First-principles data

With RPBE//rev-vdW-DF2, we obtain for the elementary step CH₃CH(CH₃)OH* → CH₃CH(CH₂)OH* + H* over Ru(0001) in the presence of 1.3 adsorbed PhEt molecules per nm² (1.59 nm² cell, PhEt: ethylbenzene) (remark: any barrier to entering the layer is left out) a saddle-point energy with respect to the gaseous reactant of 1.14 eV.

With r2SCAN+rVV10//rev-vdW-DF2, we obtain for the dissociation of adsorbed Si₃H₈ into adsorbed SiH₃SiH₂SiH₂ and H on Ni/Si-terminated NiSi(111) with 6.9 preadsorbed Cl atoms per nm² (1.16 nm² cell) (remark: the same calculation in rev-vdW-DF2 missed its lab check on clean surfaces' barriers; any barrier to entering the layer is left out) a saddle-point energy with respect to the gaseous reactant of -0.37 eV.

Calculations on the bond-breaking step MoCl₅* → MoCl₄* + chlorine adatom on molybdenum (110) with a preadsorbed CO density of 5.3 nm⁻² (1.12 nm² cell) with optB88-vdW//rev-vdW-DF2 (remark: the same calculation in rev-vdW-DF2 missed its lab check on clean surfaces' barriers; any barrier to entering the layer is left out) yield a saddle-point energy with respect to the gaseous reactant of -5.58 eV.

With RPBE//rev-vdW-DF2, we obtain for MoO₂Br₂* → MoO₂Br* + Br* over Si-terminated Mo₃Si(110) in the presence of 7.4 CH₃ per nm² (1.35 nm² cell) (remark: the layer has a lower arrangement that the search missed; the surface itself rearranges; the layer rearranges into a higher form than its reference, and a lower one may exist) a saddle-point energy with respect to the gaseous reactant of 3.43 eV and a change in apparent activation energy relative to the clean surface, both measured from the gas phase of 4.50 eV.

With optB88-vdW//rev-vdW-DF2, we obtain for bond scission in adsorbed SiH₂I₂ yielding SiHI₂* + H* on the Si/Ti-terminated (131) plane of the C54 polymorph of TiSi₂ (Miller indices for a < b < c) (remark: the same calculation in rev-vdW-DF2 missed its lab check; it probably has a faster way to split) a saddle-point energy with respect to the gaseous reactant of -1.88 eV.

Calculations on the reaction Cu(hfac)(cod)* → Cu(cyclo[CCH2CH2CHCHCH2CH2CH])(hfac)* + H* on Al-terminated θ-CuAl2(001) precovered with 21.9 Cu per nm² (1.83 nm² cell, cod: 1,5-cyclooctadiene, hfac: hexafluoroacetylacetonate) with rev-vdW-DF2 (remark: this method missed its lab check on clean surfaces' barriers; the surface itself rearranges; counts from the reactant's rearranged layer; the layer is metastable) yield a saddle-point energy with respect to the gaseous reactant of -1.18 eV.

Calculations on the reaction Ru(C6H6)(chd)* → Ru(cyclo[CH2CHCHCHCHCH])(C6H6)* + H* on Al-terminated RuAl(100) precovered with 1.9 CH3CH(CH2)CH3 per nm² (1.61 nm² cell, chd: 1,3-cyclohexadiene) with RPBE//rev-vdW-DF2 yield a saddle-point energy with respect to the gaseous reactant of 1.92 eV.

With RPBE//rev-vdW-DF2, we obtain for H₂O(ads) → OH(ads) + H(ads) on acetylacetonate-covered Ir(111) (3.1 ligands/nm²) (1.61 nm² cell, acac: acetylacetonate) (remark: the layer has a lower arrangement that the search missed; the barrier may be too high, as the path starts above the reactants' lowest state; counts from the reactant's rearranged layer; the top may be too high, as its layer is in a higher form than the reactant's; the search may have missed a lower arrangement of the layer; any barrier to entering the layer is left out; the top lies below the separated reactants or products) a saddle-point energy with respect to the gaseous reactant of 0.64 eV.

With optB88-vdW//rev-vdW-DF2, we obtain for the reaction Rh(MeCp)(chd)* → Rh(cyclo[C(CH2)CHCHCHCH])(chd)* + H* on Rh(211) precovered with 1.7 (MeCp) per nm² (1.78 nm² cell, chd: 1,3-cyclohexadiene) (remark: the same calculation in rev-vdW-DF2 missed its lab check on clean surfaces' barriers; the layer has a lower arrangement that the search missed) a saddle-point energy with respect to the gaseous reactant of -2.00 eV and a change in apparent activation energy relative to the clean surface, both measured from the gas phase of 0.52 eV.

With r2SCAN+rVV10//rev-vdW-DF2, we obtain for the decomposition of Al(CH₃)₂Cl* to Al(CH₃)Cl* + CH₃* on Cl-covered Al/Co-terminated CoAl(110) at 6.6 Cl/nm² (0.91 nm² cell) (remark: the same calculation in rev-vdW-DF2 missed its lab check on clean surfaces' barriers; the energy of spin polarization is rev-vdW-DF2's; the program warned about an electronic state; the layer rearranges into a higher form than its reference, and a lower one may exist; any barrier to entering the layer is left out; the slab's lower magnetic state isn't used) a saddle-point energy with respect to the gaseous reactant of -0.13 eV.

Calculations on the reaction SiH3CH3* → SiH2CH3* + H* on Si-terminated CoSi2(111) precovered with 9.9 Cl per nm² (1.12 nm² cell) with r2SCAN+rVV10//rev-vdW-DF2 (remark: the same calculation in rev-vdW-DF2 missed its lab check on clean surfaces' barriers; the layer has a lower arrangement that the search missed; the surface itself rearranges; the layer rearranges into a higher form than its reference, and a lower one may exist; may include a further rebuilding of the surface) yield a saddle-point energy with respect to the gaseous reactant of 2.09 eV.

With rev-vdW-DF2, we obtain for Cl loss from WOCl₄* to give WOCl₃* and Cl* on the Si-terminated (112) facet of tetragonal-phase WSi₂ already covered by 6.4 Cl adatoms per nm² (1.24 nm² cell) (remark: this method missed its lab check on clean surfaces' barriers; the layer has a lower arrangement that the search missed; the surface itself rearranges; may include a further rebuilding of the surface; any barrier to entering the layer is left out; only an estimate, as no saddle converged) a saddle-point energy with respect to the gaseous reactant of 0.20 eV.

With optB88-vdW//rev-vdW-DF2, we obtain for the elementary step Rh(CH₂CHCH₂)(CO)₂* → Rh(CH₂CHCH)(CO)₂* + H* on RhAl(110) (Al/Rh termination, C₂H₅ precoverage 4.0 nm⁻²) (1.01 nm² cell) (remark: the same calculation in rev-vdW-DF2 missed its lab check on clean surfaces' barriers; the barrier may be too high, as the path starts above the reactants' lowest state; the layer rearranges into a higher form than its reference, and a lower one may exist) a saddle-point energy with respect to the gaseous reactant of -0.66 eV and a change in apparent activation energy relative to the clean surface, both measured from the gas phase of 1.04 eV.

With optB88-vdW//rev-vdW-DF2, we obtain for the reaction Ni(dmap)2* → Ni(dmap)* + dmap* on Al-terminated NiAl(100) (dmap: 1-dimethylamino-2-propoxide) (remark: the same calculation in rev-vdW-DF2 missed its lab check) a saddle-point energy with respect to the gaseous reactant of -5.81 eV.

With RPBE//rev-vdW-DF2, we obtain for the reaction Ti(N(CH3)2)2Cl2* → Ti(N(CH3)2)Cl2* + N(CH3)2* on Al-terminated Al3Ti(110) precovered with 5.0 C2H5 per nm² (1.4 nm² cell) (remark: the barrier may be too high, as the path starts above the reactants' lowest state; the saddle has no imaginary mode on a rigid slab; the program warned about an electronic state; the layer rearranges into a higher form than its reference, and a lower one may exist) a saddle-point energy with respect to the gaseous reactant of 4.29 eV.

Calculations on the reaction HN(CH3)2* → N(CH3)2* + H* on Al-terminated γ-TiAl(110) precovered with 8.8 C per nm² (1.37 nm² cell) with r2SCAN+rVV10//rev-vdW-DF2 (remark: the same calculation in rev-vdW-DF2 missed its lab check on clean surfaces' barriers; the layer has a lower arrangement that the search missed; the surface itself rearranges; counts from the reactant's rearranged layer; may include a further rebuilding of the surface; the layer is metastable; any barrier to entering the layer is left out; the slab's lower magnetic state isn't used) yield a saddle-point energy with respect to the gaseous reactant of -1.43 eV.

Calculations on the reaction ScCp2Cl* → Sc(cyclo[CCHCHCHCH])CpCl* + H* on Al/Sc-terminated Al3Sc(111) precovered with 10.3 Sc per nm² (2.03 nm² cell) with RPBE//rev-vdW-DF2 (remark: the surface itself rearranges) yield a saddle-point energy with respect to the gaseous reactant of -0.78 eV.

Calculations on the reaction SiH3N(CH3)2* → N(CH3)2* + SiH3* on Si-terminated NbSi2(10-12) precovered with 16.9 Nb per nm² (1.53 nm² cell) with RPBE//rev-vdW-DF2 (remark: the surface itself rearranges; counts from the reactant's rearranged layer; the layer is metastable; only an estimate, as no saddle converged) yield a saddle-point energy with respect to the gaseous reactant of -1.66 eV.

Calculations on the reaction AlH3(N(CH3)3)* → AlH2(N(CH3)3)* + H* on Al-terminated Al3Ta(110) precovered with 8.6 CH3O per nm² (1.4 nm² cell) with rev-vdW-DF2 (remark: this method missed its lab check on clean surfaces' barriers; the layer has a lower arrangement that the search missed; the surface itself rearranges; the layer rearranges into a higher form than its reference, and a lower one may exist; any barrier to entering the layer is left out; only an estimate, as no saddle converged) yield a saddle-point energy with respect to the gaseous reactant of 0.16 eV.

With r2SCAN+rVV10//rev-vdW-DF2, we obtain for the reaction H2* → 2 H* on Ru/Si-terminated CsCl-type RuSi(110) precovered with 8.2 Cl per nm² (0.97 nm² cell) (remark: the same calculation in rev-vdW-DF2 missed its lab check on clean surfaces' barriers; the layer has a lower arrangement that the search missed; the surface itself rearranges; the search may have missed a lower arrangement of the layer) a saddle-point energy with respect to the gaseous reactant of 0.52 eV and a change in apparent activation energy relative to the clean surface, both measured from the gas phase of 0.91 eV.

With rev-vdW-DF2, we obtain for the reaction SiH2I2* → SiHI2* + H* on Si-terminated tetragonal MoSi2(112) precovered with 5.6 I per nm² (1.24 nm² cell) (remark: this method missed its lab check on clean surfaces' barriers; the barrier may be far too high, as the path may not begin at the reactant's lowest pose; the surface itself rearranges; the layer rearranges into a higher form than its reference, and a lower one may exist; the search may have missed a lower arrangement of the layer) a saddle-point energy with respect to the gaseous reactant of 0.97 eV.

With RPBE//rev-vdW-DF2, we obtain for the reaction SiH₂I₂* → SiH₂I* + I* on Si-terminated IrSi(011) (axes b < a < c) precovered with 5.1 F per nm² (1.57 nm² cell) (remark: any barrier to entering the layer is left out) a saddle-point energy with respect to the gaseous reactant of 1.37 eV.